Simulation summary

crystal & symmetry & system & theory & remark & result \\
\hline
O_i near the Al$_2$O$_3$/Al$_{0.25}$Ga$_{0.75}$N(0001) interface & - & 0.9 Å into the amorphous Al2O3 from interface 1, the Ga face, (0001), of Al0.25Ga0.75N against Al2O3, bonded to 3 Al at charge +1, bonded to 3 Al at charge -2 & HISS & one site in one model; shallow levels aren't counted; the defect moves or rebonds away from this site; its depth differs with its charge & stable charge with the Fermi level at the VBM of Al0.25Ga0.75N 1 e; stable charge with the Fermi level at the CBM of Al0.25Ga0.75N -2 e \\
Ga substituting for one Ni atom at a depth of 0.1 Å in Ni/Si-terminated NiSi(010) & - & off-site relaxation of Ga, indices for a cell with b < a < c & rev-vdW-DF2 & - & height of Ga above the clean surface's top atoms 0.68 Å; displacement of Ga from the lattice site 1.01 Å; distance from Ga to the nearest Ni 2.40 Å; distance from Ga to the nearest Si 2.68 Å; Bader charge of Ga 0.29 e; largest displacement of a host atom 1.11 Å \\
reaction SiH$_3$N(CH$_3$)$_2$* → N(CH$_3$)$_2$* + SiH$_3$* on Si-terminated NbSi$_2$(10-12) precovered with 7.8 CH$_3$ per nm² & - & lateral cell area: 1.53 nm² & RPBE//rev-vdW-DF2 & the saddle has no imaginary mode on a rigid slab; the surface itself rearranges; the layer rearranges into a higher form than its reference, and a lower one may exist; may include a further rebuilding of the surface & energy of the transition state relative to the gas-phase reactant 2.84 eV \\
interstitial-type O defect near the interface of an orthorhombic Hf$_{0.5}$Zr$_{0.5}$O$_2$(100) layer on non-crystalline SiO$_2$ & - & 0.2 Å into the orthorhombic Hf0.5Zr0.5O2 from interface 1, bonded to 1 Hf + 2 Zr at charge +1, bonded to 1 Hf + 2 Zr at charge -2 & DFT-HSE06 & one site in one model; shallow levels aren't counted; the defect moves or rebonds away from this site & stable charge with the Fermi level at the VBM of orthorhombic Hf0.5Zr0.5O2 1 e; stable charge with the Fermi level at the CBM of orthorhombic Hf0.5Zr0.5O2 -2 e \\
additional Cl atom in a-Ta$_{75}$Si$_{25}$ & - & no ZPVE, mean of per-cell values & DFT-r2SCAN & not checked against measurements; a most stable site has a host atom moved to another place, and a lower one may have been missed; the glass itself settled at a site, which makes this unsure; a learned potential made the glass & solution energy at the most stable site (per atom, from Cl2 gas) 0.69 eV \\
defective SrZrO$_3$ in the perovskite structure with 1 O vacancy and 2 Zr-site Er per 8 f.u. & - & most favorable arrangement found, cell and ions relaxed, space group Pm, pseudo-cubic axes with a ≤ b ≤ c, monodomain fixed-strain response at 0 K & DFT (LDA) & the same calculation in r2SCAN+rVV10 missed its lab check; the cell is polar, so this may be a frozen ferroelectric's response & lowest principal static permittivity 25.6; middle principal static permittivity 28.5; highest principal static permittivity 36.1 \\
bare α-quartz SiO$_2$(0001) surface closed by Si–O–Si bridges & - & surface Si atom (bonded to 3 O, and to Cl of the adsorbate; 0.6 Å below the adsorbate-free surface's top heavy atom) beside the adsorbed product of the step HfCl4 → HfCl3* + Cl*, at a coverage of 0.70/nm² & r2SCAN+rVV10 & the product may have lower forms & shortest bond length Si-O 1.61 Å; longest bond length Si-O 1.63 Å; bond length Si-Cl (to the adsorbate) 2.03 Å \\
amorphous In-Ga-Zn-O (In:Ga:Zn = 2:1:1) & - & random O atom, without defects & r2SCAN with a full core hole & such values missed their lab check; a learned potential made the glass & onset of the O K-edge absorption (where the cross-section reaches 0.25 Mb, with 1 eV broadening, calibrated to ZnO's measured peak, mean over the 6 sites where it's bonded to 3 In) 531.18 eV; onset of the O K-edge absorption (where the cross-section reaches 0.25 Mb, with 1 eV broadening, calibrated to ZnO's measured peak, mean over the 7 sites where it's bonded to 3 In and 1 Ga) 532.06 eV; onset of the O K-edge absorption (where the cross-section reaches 0.25 Mb, with 1 eV broadening, calibrated to ZnO's measured peak, mean over the 7 sites where it's bonded to 3 In and 1 Zn) 531.62 eV; onset of the O K-edge absorption (where the cross-section reaches 0.25 Mb, with 1 eV broadening, calibrated to ZnO's measured peak, mean over the 7 sites where it's bonded to 4 In) 531.54 eV; onset of the O K-edge absorption (where the cross-section reaches 0.25 Mb, with 1 eV broadening, calibrated to ZnO's measured peak, mean over the 6 sites where it's bonded to 1 In and 2 Ga) 532.33 eV; onset of the O K-edge absorption (where the cross-section reaches 0.25 Mb, with 1 eV broadening, calibrated to ZnO's measured peak, mean over the 4 sites where it's bonded to 1 In, 2 Ga and 1 Zn) 532.58 eV \\
reaction Al(CH$_3$)$_2$Cl* → Al(CH$_3$)Cl* + CH$_3$* on Al-terminated RuAl(100) precovered with 11.2 CO per nm² & - & lateral cell area: 1.07 nm² & harmonic transition-state theory on optB88-vdW//rev-vdW-DF2 & the same calculation in rev-vdW-DF2 missed its lab check on clean surfaces' barriers; the layer rearranges into a higher form than its reference, and a lower one may exist; the barrier may be far too high, as the top wasn't joined to the reactant; no saddle, as the path falls straight to the products; may be too fast, as any rise to the separated fragments isn't counted & log10 of the forward rate constant in s⁻¹ (200 °C) -32.1; log10 of the forward rate constant in s⁻¹ (300 °C) -24.9; log10 of the forward rate constant in s⁻¹ (400 °C) -19.8; log10 of the reaction probability per collision from the gas (300 °C, if the layer doesn't block it) -38.0 \\
H abstraction from HCOOH* forming HCOO* and H* on Rh(111) functionalized with 1.9 acac per nm² & - & 1.57 nm² cell, acac: acetylacetonate & RPBE//rev-vdW-DF2 & any barrier to entering the layer is left out & energy of the transition state relative to the gas-phase reactant 0.47 eV \\
TiSi$_2$ & Cmcm, No. 63 & vanadium diffusing by the vacancy mechanism, on the Ti site, paired with a V_Ti, axes a < c < b & PBEsol on r2SCAN geometries & not checked against measurements & solute-vacancy binding energy (positive if they attract) 0.13 eV \\
ordered Hf$_{0.5}$Zr$_{0.5}$O$_2$ & Pc, No. 7 & oxygen–zirconium divacancy, at an O site coordinated by 1 Hf and 2 Zr (mean distance 2.11 Å), magnetic moment 1 μB in charge state +1 and 0 μB in charge state 0, metastable configuration in charge state +1 & HISS + one-dimensional multiphonon theory with HSE06 coupling & the host also self-traps holes; from an extrapolated curve; other routes probably dominate; such values missed their lab check badly, and real capture can be far faster & direct multiphonon capture cross-section at 300 K (hole capture at charge 0) 8.4e-18 cm² \\